First-principles data

LiIBr2 (No. 194)
functional: LDA
stiffness matrix element C11: 27.51 GPa
stiffness matrix element C12: 11.47 GPa
stiffness matrix element C13: 17.58 GPa
stiffness matrix element C33: 114.4 GPa
stiffness matrix element C44: -6.51 GPa

Au2Ni2AsP (No. 99)
functional: PET-OMat-S (machine-learned potential)
remark: doubtful: the cell is unstable against strain in DFT
stiffness matrix element C11: 137.7 GPa
stiffness matrix element C12: 87.02 GPa
stiffness matrix element C13: 107.8 GPa
stiffness matrix element C33: 205.3 GPa
stiffness matrix element C44: -42.63 GPa

Pb3ZnSe2Te2 (R-3m)
functional: PET-OMAD-S (machine-learned potential)
stiffness matrix element C11: 46.61 GPa
stiffness matrix element C12: 54.40 GPa
stiffness matrix element C13: 41.05 GPa
stiffness matrix element C33: 77.37 GPa
stiffness matrix element C44: 25.88 GPa

HfTiSn (No. 107)
functional: PET-OMat-S (machine-learned potential)
stiffness matrix element C11: 128.4 GPa
stiffness matrix element C12: 131.4 GPa
stiffness matrix element C13: 78.02 GPa
stiffness matrix element C33: 178.3 GPa
stiffness matrix element C44: 82.86 GPa

InSnSb (No. 216)
functional: PET-OMat-S (machine-learned potential)
remark: doubtful: the cell is unstable against strain in DFT
stiffness matrix element C11: 34.70 GPa
stiffness matrix element C12: 30.12 GPa
stiffness matrix element C44: -2.49 GPa

Ti2CrN (P-3m1)
functional: PET-OMat-S (machine-learned potential)
stiffness matrix element C11: -100.2 GPa
stiffness matrix element C12: 483.9 GPa
stiffness matrix element C13: 103.1 GPa
stiffness matrix element C33: 315.1 GPa
stiffness matrix element C44: 16.21 GPa
highest Γ-point phonon frequency of the simulation cell: 550.0 1/cm

KCaBN2 (No. 119)
functional: PET-OMAD-S (machine-learned potential)
remark: doubtful: the cell is unstable against strain in DFT
stiffness matrix element C11: 45.60 GPa
stiffness matrix element C12: 72.28 GPa
stiffness matrix element C13: 34.67 GPa
stiffness matrix element C33: 53.32 GPa
stiffness matrix element C44: -1.18 GPa

ZnHfO3 (No. 148)
functional: SevenNet-l3i5 (machine-learned potential)
stiffness matrix element C11: 260.9 GPa
stiffness matrix element C12: 143.8 GPa
stiffness matrix element C13: 80.56 GPa
stiffness matrix element C33: 180.6 GPa
stiffness matrix element C44: 3.56 GPa

SrCaAl (No. 129)
functional: PET-MAD-S 1.6 (machine-learned potential)
stiffness matrix element C11: 27.89 GPa
stiffness matrix element C12: 29.19 GPa
stiffness matrix element C13: 22.03 GPa
stiffness matrix element C33: 42.69 GPa
stiffness matrix element C44: 21.33 GPa

NaBrF2 (No. 194)
functional: BLYP
remark: doubtful: the cell is unstable against strain in DFT
stiffness matrix element C11: 36.58 GPa
stiffness matrix element C12: 13.26 GPa
stiffness matrix element C13: 20.58 GPa
stiffness matrix element C33: 71.80 GPa
stiffness matrix element C44: -1.58 GPa

ZrTaHf2 (No. 225)
functional: MACE-MPA-0 (machine-learned potential)
stiffness matrix element C11: 67.86 GPa
stiffness matrix element C12: 116.2 GPa
stiffness matrix element C44: 40.07 GPa

Ta2ZrC2Si (No. 107)
functional: PET-MAD-S 1.6 (machine-learned potential)
remark: doubtful: the cell is unstable against strain in DFT
stiffness matrix element C11: 384.3 GPa
stiffness matrix element C12: 154.5 GPa
stiffness matrix element C13: 97.01 GPa
stiffness matrix element C33: 184.5 GPa
stiffness matrix element C44: -63.90 GPa

RuAgBi2O6 (No. 146)
functional: r²SCAN
remark: doubtful
stiffness matrix element C11: 156.5 GPa
stiffness matrix element C12: 151.4 GPa
stiffness matrix element C13: 55.24 GPa
stiffness matrix element C33: 71.91 GPa
stiffness matrix element C44: 27.45 GPa

WNi3 (No. 221)
functional: EAM (force field)
stiffness matrix element C11: 189.3 GPa
stiffness matrix element C12: 223.9 GPa
stiffness matrix element C44: 147.5 GPa

IrAuIn2 (No. 225)
functional: PET-MAD-S 1.6 (machine-learned potential)
stiffness matrix element C11: 123.3 GPa
stiffness matrix element C12: 151.7 GPa
stiffness matrix element C44: 48.11 GPa

AgZnGe (F-43m)
functional: SevenNet-l3i5 (machine-learned potential)
stiffness matrix element C11: 67.05 GPa
stiffness matrix element C12: 75.46 GPa
stiffness matrix element C44: -0.72 GPa

NbMoIr2Al4 (No. 115)
functional: PET-OMat-S (machine-learned potential)
stiffness matrix element C11: 161.9 GPa
stiffness matrix element C12: 166.0 GPa
stiffness matrix element C13: 123.1 GPa
stiffness matrix element C33: 228.1 GPa
stiffness matrix element C44: 61.21 GPa

BaLa2Mn (No. 160)
functional: MACE-MPA-0 (machine-learned potential)
stiffness matrix element C11: 17.23 GPa
stiffness matrix element C12: 19.19 GPa
stiffness matrix element C13: 14.83 GPa
stiffness matrix element C33: 24.87 GPa
stiffness matrix element C44: 5.46 GPa

Mg2PI (No. 160)
functional: PET-OMAD-S (machine-learned potential)
remark: doubtful: the cell is unstable against strain in DFT
stiffness matrix element C11: 88.80 GPa
stiffness matrix element C12: 27.22 GPa
stiffness matrix element C13: 8.25 GPa
stiffness matrix element C33: 70.03 GPa
stiffness matrix element C44: -64.93 GPa

Mg3HgO4 (P-6m2)
functional: PBEsol
stiffness matrix element C11: 144.3 GPa
stiffness matrix element C12: 149.3 GPa
stiffness matrix element C13: 80.34 GPa
stiffness matrix element C33: 141.4 GPa
stiffness matrix element C44: 44.97 GPa
G_VRH: 16.57 GPa

PdIn2 (R-3m)
functional: HSE06
remark: doubtful: the cell is unstable against strain in DFT
stiffness matrix element C11: 68.15 GPa
stiffness matrix element C12: 58.02 GPa
stiffness matrix element C13: 59.90 GPa
stiffness matrix element C33: 130.5 GPa
stiffness matrix element C44: -15.26 GPa

Fe3Al2Sn (P-3m1)
functional: r²SCAN
remark: doubtful
stiffness matrix element C11: 188.2 GPa
stiffness matrix element C12: 91.37 GPa
stiffness matrix element C13: 48.77 GPa
stiffness matrix element C33: 270.9 GPa
stiffness matrix element C44: 13.26 GPa

TiZnRhGa (No. 119)
functional: PET-OMAD-S (machine-learned potential)
remark: doubtful: the cell is unstable against strain in DFT
stiffness matrix element C11: 229.7 GPa
stiffness matrix element C12: 77.20 GPa
stiffness matrix element C13: 152.1 GPa
stiffness matrix element C33: 164.8 GPa
stiffness matrix element C44: 73.98 GPa

TiPtPd (No. 129)
functional: MACE-MPA-0 (machine-learned potential)
remark: doubtful: the cell is unstable against strain in DFT
stiffness matrix element C11: 176.3 GPa
stiffness matrix element C12: 189.6 GPa
stiffness matrix element C13: 117.6 GPa
stiffness matrix element C33: 233.6 GPa
stiffness matrix element C44: 70.15 GPa

LiBrF2 (No. 194)
functional: PBEsol
remark: doubtful: the cell is unstable against strain in DFT
stiffness matrix element C11: 44.48 GPa
stiffness matrix element C12: 26.64 GPa
stiffness matrix element C13: 20.81 GPa
stiffness matrix element C33: 120.8 GPa
stiffness matrix element C44: -27.93 GPa

AgScIrPt (No. 216)
functional: PET-MAD-S 1.6 (machine-learned potential)
remark: doubtful: the cell is unstable against strain in DFT
stiffness matrix element C11: 133.2 GPa
stiffness matrix element C12: 174.4 GPa
stiffness matrix element C44: 94.51 GPa

NbAu2 (No. 139)
functional: PET-OMAD-S (machine-learned potential)
remark: doubtful: the cell is unstable against strain in DFT
stiffness matrix element C11: 182.8 GPa
stiffness matrix element C12: 229.1 GPa
stiffness matrix element C13: 155.4 GPa
stiffness matrix element C33: 291.7 GPa
stiffness matrix element C44: 96.61 GPa

Sc2Pd4ZnGa (No. 123)
functional: MACE-MPA-0 (machine-learned potential)
stiffness matrix element C11: 175.0 GPa
stiffness matrix element C12: 60.89 GPa
stiffness matrix element C13: 111.9 GPa
stiffness matrix element C33: 121.2 GPa
stiffness matrix element C44: 52.45 GPa

AuCuBr6 (No. 148)
functional: PET-MAD-S 1.6 (machine-learned potential)
stiffness matrix element C11: 27.49 GPa
stiffness matrix element C12: 9.51 GPa
stiffness matrix element C13: 21.83 GPa
stiffness matrix element C33: 55.86 GPa
stiffness matrix element C44: 5.54 GPa

Mn2FeIn (No. 216)
functional: r²SCAN
remark: not the ground state; doubtful
stiffness matrix element C11: 38.94 GPa
stiffness matrix element C12: 107.4 GPa
stiffness matrix element C44: -0.14 GPa

LiYAuGa (F-43m)
functional: PET-OMat-S (machine-learned potential)
stiffness matrix element C11: 60.06 GPa
stiffness matrix element C12: 61.05 GPa
stiffness matrix element C44: 9.80 GPa

Zn3SnSe4 (No. 121)
functional: PBEsol
remark: doubtful: the cell is unstable against strain in DFT
stiffness matrix element C11: 67.95 GPa
stiffness matrix element C12: 48.21 GPa
stiffness matrix element C13: 47.53 GPa
stiffness matrix element C33: 62.48 GPa
stiffness matrix element C44: -25.75 GPa